r2SCAN+rVV10 run on cesium iron palladium fluoride CsFePdF6 (Imma) finished: largest atomic moment = 3.97 μB, magnetisation = 0.24 T
r2SCAN+U+rVV10 run on potassium iron chloride KFeCl4 (P2_1/m) finished: largest atomic moment = 3.90 μB, magnetisation = 0.00 T, lead of parallel spins over the best other order = -15 meV per magnetic atom
r2SCAN+rVV10 run on Mn3Sb2 (P-4m2) finished: largest atomic moment = 4.35 μB, magnetisation = 0.46 T, lead of parallel spins over the best other order = -276.5 meV per magnetic atom
r2SCAN+U run on sodium iron palladium oxide NaFePd2O6 (P2_1/m) finished: largest atomic moment = 3.86 μB, magnetisation = 0.00 T, lead of parallel spins over the best other order = -8.4 meV per magnetic atom
PBE0 run on rubidium lithium iron oxide Rb2LiFeO4 (Cmc2_1) finished: largest atomic moment = 2.23 μB, magnetisation = 0.26 T, lead of parallel spins over the best other order = 0.0 meV per magnetic atom
r2SCAN run on VCr2C2 (Cmcm) finished: largest atomic moment = 1.83 μB, magnetisation = 0.00 T, size of the spin polarisation at Fermi level = 0.0 %, lead of parallel spins over the best other order = -117 meV per magnetic atom
r2SCAN run on manganese iron oxide Mn5FeO8 (R-3) finished: largest atomic moment = 3.87 μB, magnetisation = 0.53 T, lead of parallel spins over the best other order = -109 meV per magnetic atom
r2SCAN run on NiMnSbO6 (P4_2nm) finished: largest atomic moment = 2.60 μB, magnetisation = 0.51 T, size of the spin polarisation at Fermi level = 100 %, lead of parallel spins over the best other order = 4.4 meV per magnetic atom
r2SCAN run on Na3Mn2S4 (C2) finished: largest atomic moment = 3.93 μB, magnetisation = 0.00 T, size of the spin polarisation at Fermi level = 0.0 %, lead of parallel spins over the best other order = -129 meV per magnetic atom
r2SCAN run on MnAl2 intermetallic (I4/mmm) finished: largest atomic moment = 3.00 μB, magnetisation = 0.79 T, size of the spin polarisation at Fermi level = 16 %, lead of parallel spins over the best other order = 84.3 meV per magnetic atom
r2SCAN+rVV10 run on EuAlBS4 (I222) finished: largest atomic moment = 6.87 μB, magnetisation = 0.57 T, lead of parallel spins over the best other order = 1 meV per magnetic atom
r2SCAN run on Zr2Fe3Co intermetallic (R-3m) finished: largest atomic moment = 2.59 μB, magnetisation = 0.92 T, size of the spin polarisation at Fermi level = 7 %, lead of parallel spins over the best other order = 95 meV per magnetic atom
r2SCAN+rVV10 run on Mn5As2Se2 (P3m1) (remark: the magnetic order is undecided) finished: largest atomic moment = 4.25 μB, magnetisation = 0.00 T, lead of parallel spins over the best other order = -236 meV per magnetic atom
r2SCAN+U+rVV10 run on KFeSiO4 (F-43m) finished: largest atomic moment = 3.82 μB, magnetisation = 0.00 T, lead of parallel spins over the best other order = -17.8 meV per magnetic atom
r2SCAN run on CmBO3 (P21) finished: largest atomic moment = 6.42 μB, magnetisation = 0.00 T, lead of parallel spins over the best other order = -4 meV per magnetic atom
r2SCAN run on europium beryllium hydride Eu2BeH6 (C2) finished: largest atomic moment = 6.60 μB, magnetisation = 1.45 T, size of the spin polarisation at Fermi level = 94 %, lead of parallel spins over the best other order = 8 meV per magnetic atom